Zr8N5 in R-3m by r2SCAN meta-GGA → E$_f$ -1.5 eV/atom